Q: What does DFT-r2SCAN give for ordered Hg0.75Zn0.25Se0.5Te0.5 (Amm2)?
A: The lowest q = 0 optical phonon frequency ν_opt (minus sign if imaginary) is 12.90 cm⁻¹.